Computed values

Calculations on an In atom (neighbours O at 2.12, 2.16, 2.18, 2.22 and 2.33 Å; nearest metal Ga at 2.97 Å; 5.89 Å from the defect) at an O vacancy (charge +1; the missing O was bonded to 1 Ga and 2 Zn; nearest metals Ga at 1.8 Å, Zn at 1.9 Å, Zn at 2.2 Å, Zn at 3.2 Å and Zn at 3.5 Å) in InGaZnO₄ (amorphous, low density, 5.53 g/cm³) with HSE06 on r2SCAN geometries (remark: not checked against measurements; a learned potential made the glass; this method's Ga and In couplings were 30 to 70% too small in two measured radicals; the isotropic part lacks core polarization; this form is never the stable one in HSE06) yield a ¹¹⁵In Fermi contact hyperfine coupling of 729 MHz, an A_min(¹¹⁵In) (hyperfine principal value of smallest magnitude) of 694 MHz, a ¹¹⁵In HFCC (intermediate-magnitude principal component) of 695 MHz and a ¹¹⁵In hyperfine coupling tensor principal component (largest in magnitude) of 798 MHz.
With HSE06 on r2SCAN geometries, we obtain for an In atom (neighbours O at 2.12, 2.13, 2.17, 2.17 and 2.32 Å; nearest metal Zn at 2.97 Å; 2.09 Å from the defect) with the most spin in its sphere at an O vacancy (charge +1; the missing O was bonded to 3 In and 1 Zn; nearest metals In at 2.1 Å, Zn at 2.2 Å, In at 2.3 Å, In at 2.5 Å and Ga at 3.3 Å) in amorphous In-Ga-Zn-O (In:Ga:Zn = 2:1:1) (remark: not checked against measurements; a learned potential made the glass; it may ionize in a larger cell; this method's Ga and In couplings were 30 to 70% too small in two measured radicals; the isotropic part lacks core polarization; this form is never the stable one in HSE06) a ¹¹⁵In Fermi contact hyperfine coupling of 1690 MHz, an A_min(¹¹⁵In) (hyperfine principal value of smallest magnitude) of 1645 MHz, a ¹¹⁵In HFCC (intermediate-magnitude principal component) of 1646 MHz and a ¹¹⁵In hyperfine coupling tensor principal component (largest in magnitude) of 1780 MHz.
Calculations on an In atom (neighbours O at 2.09, 2.10, 2.11, 2.17 and 2.21 Å; nearest metal Ga at 3.07 Å; 2.34 Å from the defect) at an O vacancy (charge +1; the missing O was bonded to 4 In; nearest metals In at 1.9 Å, In at 2.1 Å, In at 2.3 Å, In at 2.5 Å and Ga at 3.4 Å) in amorphous indium-gallium oxide (2:1 In:Ga) with LAK on r2SCAN geometries (remark: not checked against measurements; a learned potential made the glass; it may ionize in a larger cell; the isotropic part lacks core polarization; this form is never the stable one in HSE06) yield a ¹¹⁵In Fermi contact hyperfine coupling of 222 MHz, an A_min(¹¹⁵In) (hyperfine principal value of smallest magnitude) of 210 MHz, a ¹¹⁵In HFCC (intermediate-magnitude principal component) of 212 MHz and a ¹¹⁵In hyperfine coupling tensor principal component (largest in magnitude) of 244 MHz.
Calculations on the metal with the most spin at an O vacancy (charge +1) in amorphous In-Ga-Zn-O (In:Ga:Zn = 3:1:1) with HSE06 on r2SCAN geometries (remark: not checked against measurements; a learned potential made the glass; this method's Ga and In couplings were 30 to 70% too small in two measured radicals; the isotropic part lacks core polarization; such forms are almost never the stable ones; some sites may ionize in a larger cell; some sites aren't minima in HSE06) yield an isotropic ¹¹⁵In hyperfine coupling (mean over 16 sites where that is In) of 2635 MHz, a Fermi-contact term of the ¹¹⁵In hyperfine interaction (lowest value among 16 sites where that atom is In) of 1261 MHz, a ¹¹⁵In isotropic hyperfine constant A_iso (highest of the 16 sites at which that atom is In) of 6645 MHz, a scatter (1σ) of the isotropic ¹¹⁵In hyperfine coupling (over 16 sites where that is In) of 1357 MHz, an isotropic ¹¹⁵In hyperfine coupling (mean over the 12 sites where it's bonded to 4 O) of 2565 MHz and an isotropic ¹¹⁵In hyperfine coupling (mean over the 3 sites where it's bonded to 5 O) of 1578 MHz.
Calculations on an In atom (neighbours O at 2.14, 2.17, 2.19, 2.19 and 2.20 Å; nearest metal Zn at 3.10 Å; 1.94 Å from the defect) at an O vacancy (charge +1; the missing O was bonded to 1 In, 2 Ga and 1 Zn; nearest metals Ga at 1.8 Å, In at 1.9 Å, Ga at 2.5 Å, Zn at 2.6 Å and Ga at 3.8 Å) in amorphous In-Ga-Zn oxide (In:Ga:Zn = 1:2:1) with r²SCAN (remark: not checked against measurements; a learned potential made the glass; this method's Ga and In couplings were 30 to 70% too small in two measured radicals; the isotropic part lacks core polarization; this form is never the stable one in HSE06) yield a ¹¹⁵In Fermi contact hyperfine coupling of 980 MHz, an A_min(¹¹⁵In) (hyperfine principal value of smallest magnitude) of 938 MHz, a ¹¹⁵In HFCC (intermediate-magnitude principal component) of 941 MHz and a ¹¹⁵In hyperfine coupling tensor principal component (largest in magnitude) of 1062 MHz.
Calculations on an In atom (neighbours O at 2.07, 2.16, 2.26, 2.29 and 2.60 Å; nearest metal Zn at 2.97 Å; 1.76 Å from the defect) with the most spin in its sphere at an O vacancy (charge +1; the missing O was bonded to 2 In and 2 Zn; nearest metals In at 1.8 Å, Zn at 1.8 Å, Zn at 2.4 Å, In at 2.4 Å and Zn at 3.7 Å) in amorphous In-Ga-Zn oxide (In:Ga:Zn = 2:1:3) with HSE06 on r2SCAN geometries (remark: not checked against measurements; a learned potential made the glass; it may ionize in a larger cell; this method's Ga and In couplings were 30 to 70% too small in two measured radicals; the isotropic part lacks core polarization; this form is never the stable one in HSE06) yield a ¹¹⁵In Fermi contact hyperfine coupling of 3551 MHz, an A_min(¹¹⁵In) (hyperfine principal value of smallest magnitude) of 3462 MHz, a ¹¹⁵In HFCC (intermediate-magnitude principal component) of 3467 MHz and a ¹¹⁵In hyperfine coupling tensor principal component (largest in magnitude) of 3723 MHz.
Calculations on an In atom (neighbours O at 2.13, 2.17, 2.25, 2.32 and 2.34 Å; nearest metal Ga at 3.08 Å; 2.16 Å from the defect) with the most spin in its sphere at an O vacancy (charge +1; the missing O was bonded to 1 In, 1 Ga and 1 Zn; nearest metals In at 2.2 Å, Ga at 2.5 Å, Zn at 2.6 Å, Zn at 2.7 Å and In at 3.4 Å) in amorphous In-Ga-Zn-O (In:Ga:Zn = 3:2:1) with HSE06 on r2SCAN geometries (remark: not checked against measurements; a learned potential made the glass; it may ionize in a larger cell; this method's Ga and In couplings were 30 to 70% too small in two measured radicals; the isotropic part lacks core polarization; this form is never the stable one in HSE06) yield a ¹¹⁵In Fermi contact hyperfine coupling of 4019 MHz, an A_min(¹¹⁵In) (hyperfine principal value of smallest magnitude) of 3978 MHz, a ¹¹⁵In HFCC (intermediate-magnitude principal component) of 3980 MHz and a ¹¹⁵In hyperfine coupling tensor principal component (largest in magnitude) of 4100 MHz.
Calculations on an In atom (neighbours O at 2.08, 2.12, 2.19, 2.19, 2.22 and 2.29 Å; nearest metal In at 3.01 Å; 4.08 Å from the defect) at interstitial H (charge 0; as H on metal; nearest metals In at 2.0 Å, In at 2.1 Å, Zn at 3.1 Å, In at 3.2 Å and In at 3.5 Å) in amorphous In-Zn oxide (In:Zn = 5:1) with HSE06 on r2SCAN geometries (remark: a learned potential made the glass; the structure isn't a minimum in HSE06; this method's Ga and In couplings were 30 to 70% too small in two measured radicals; the isotropic part lacks core polarization; this form is never the stable one in HSE06) yield a ¹¹⁵In Fermi contact hyperfine coupling of -66.0 MHz, an A_min(¹¹⁵In) (hyperfine principal value of smallest magnitude) of -55.7 MHz, a ¹¹⁵In HFCC (intermediate-magnitude principal component) of -70.5 MHz and a ¹¹⁵In hyperfine coupling tensor principal component (largest in magnitude) of -71.9 MHz.